First-principles data

| crystal | space group | system | theory | E_vac − EF [eV] |
|---|---|---|---|---|
| NbCaO3(11-20) | R3c | 11.1 Å slab | HSE06 hybrid DFT | 3.2 |
| Sn6Ir4Zr | - | (001)-cut slab, slab thickness of about 10 Å, indexed in the ordered cell, Sn atoms nearest the surface replaced with Si | DFT (PBEsol) | 4.9 |
| Ni7W6(10-11) | R-3m | 12.1 Å slab | r²SCAN+rVV10 | 4.7 |
| CuMoTi2(110) | P4/mmm | 6.7 Å slab | HSE06 hybrid DFT | 4.4 |
| FeMoTa2(110) | Fm-3m | 8.8 Å slab | DFT-LDA | 4.8 |
| Mg2LaZn2Sn2 | R-3m | (11-20) surface, 9.4 Å film | r2SCAN meta-GGA | 3.9 |
| Al4Ag2La3 | - | (001)-cut slab, slab thickness of about 8 Å, indexed in the ordered cell, Al atoms nearest the surface replaced with In | HSE06 hybrid DFT | 3.6 |
| Nb10Ge7(10-11) | P-31m | 8.4 Å slab | r2SCAN meta-GGA | 3.9 |